Simulation summary

Co3Nb on an amorphous SiO2 substrate
functional: r²SCAN with HSE06 band edges
remark: a learned potential made the glass; doubtful
Φ_Bp: 5.11 eV

AgCa on an amorphous HfO2 substrate
functional: r²SCAN with HSE06 band edges
remark: a learned potential made the glass; doubtful
Φ_Bp: 4.57 eV

IrTl on an amorphous HfO2 substrate
functional: r²SCAN with HSE06 band edges
remark: a learned potential made the glass; doubtful
Φ_Bp: 3.81 eV

HfIr on an amorphous Al2O3 substrate
functional: r²SCAN with HSE06 band edges
remark: a learned potential made the glass; doubtful
Φ_Bp: 4.28 eV

Pb on amorphous HfO2
functional: r²SCAN with HSE06 band edges
remark: a learned potential made the glass; doubtful
Φ_Bp: 3.75 eV

amorphous Ga0.7Si0.3O1.65 on GaN
functional: r²SCAN with hybrid band edges
remark: a learned potential made the glass
VBO (barrier for holes): 1.38 eV

Al (111) [Fm-3m] on a BiSe2 (100) [C2/m] substrate
functional: r²SCAN+rVV10 with HSE06 band edges
remark: this method failed a lab check: a barrier's change between two metals on one substrate
Φ_Bp: 0.880 eV

Ca3Cr on an amorphous HfO2 substrate
functional: r²SCAN with HSE06 band edges
remark: a learned potential made the glass; doubtful
Φ_Bp: 4.62 eV

CaGa on an amorphous HfO2 substrate
functional: r²SCAN with HSE06 band edges
remark: a learned potential made the glass; doubtful
Φ_Bp: 4.61 eV

Os (10-10) contact to PbI2 monolayer
functional: r²SCAN+rVV10 with HSE06 band edges
remark: the sheet didn't stay whole; this method failed a lab check: a barrier's change between two contacts, against spectra
Φ_Bp: 1.53 eV

Al3Ga on an amorphous Al2O3 substrate
functional: r²SCAN with HSE06 band edges
remark: a learned potential made the glass; doubtful
Φ_Bp: 4.59 eV

RuSn on an amorphous ZrO2 substrate
functional: r²SCAN with HSE06 band edges
remark: a learned potential made the glass; doubtful
Φ_Bp: 3.53 eV